DFT results

Cs2CrBr6 (space group Fm-3m, no. 225); r2SCAN+U+rVV10; 5p orbital population per Cs atom (occupied states) 6.0; mean energy of the filled cesium 5p states measured from the Fermi level -6.30 eV; 3d orbital population per Cr atom (occupied states) 4.5; mean energy of the filled chromium 3d states measured from the Fermi level -1.77 eV; 4p orbital population per Br atom (occupied states) 5.4; mean energy of the filled bromine 4p states measured from the Fermi level -1.27 eV
inverse spinel MgFe2O4 (space group Imma, no. 74); r2SCAN+U; dNN(Fe–O) 1.89 Å; dNN(Mg–O) 2.06 Å
RbKHfS3 (space group C2/c, no. 15); r2SCAN+rVV10; electron density-of-states effective mass 2.2 m₀; Nc at 300 K 8.3e+19 cm⁻³; energy offset of the second conduction band from the first 0.41 eV; effective mass (holes) 2.2 m₀; hole DOS effective mass 3.8 m₀; NV (300 K) 1.8e+20 cm⁻³
K2Mo(BO3)2 (space group P-1, no. 2); hybrid DFT (HSE06); calculated minimum direct energy gap 1.88 eV
Mg2CoN2 (space group C2/m, no. 12); r2SCAN shifted to the HSE06 gap; refractive index at 589 nm at 15° to the c axis 2.94; index of refraction along b at a wavelength of 589 nm 2.95; index of refraction at 45° to the a-axis for a wavelength of 589 nm 3.47
TaAgAu4 (space group P4/mmm, no. 123); DFT (r2SCAN); optical reflectivity R at 450 nm 47 %; optical reflectivity R at 550 nm 63 %; optical reflectivity R at 633 nm 73 %; optical reflectivity R at 650 nm 73 %
Ru2Rh2Pt (space group P-3m1); DFT (r2SCAN); calculated electronic band gap Eg with SOC included 0.00 eV
ScTaPt4 (space group C2/m, no. 12); DFT (r2SCAN); imaginary part of the interband dielectric function at 0.5 eV 54; imaginary part of the interband dielectric function at 0.75 eV 43; imaginary part of the interband dielectric function at 1 eV 30; imaginary part of the interband dielectric function at 1.25 eV 20; imaginary part of the interband dielectric function at 1.5 eV 19; imaginary part of the interband dielectric function at 2 eV 16